Ga3Al3P4As2 (Pmm2), -1% uniaxial strain along [010] by PBEsol => ΔE vs. the undeformed cell 0.825 meV per atom, axial stress under uniaxial loading (tensile positive) -1.236 GPa
Ni<sub>2</sub>CuSn (R3m), +2% biaxial strain in the (0001) plane by SevenNet-0 (machine-learned potential) => ΔE vs. the undeformed cell 5.274 meV per atom, mean in-plane stress σ<sub>∥</sub> (positive = tensile) 3.353 GPa
Si<sub>3</sub>Ge<sub>5</sub> (Pmm2), +1.5% biaxial strain in the (100) plane by GFN1-xTB (tight binding) => ΔE vs. the undeformed cell 4.577 meV per atom, mean in-plane stress σ<sub>∥</sub> (positive = tensile) 2.047 GPa
MnP-type nickel germanide, +0.75% biaxial strain in the (001) plane by PET-OMAD-S (machine-learned potential) => ΔE vs. the undeformed cell 0.989 meV per atom, mean in-plane stress σ<sub>∥</sub> (positive = tensile) 1.590 GPa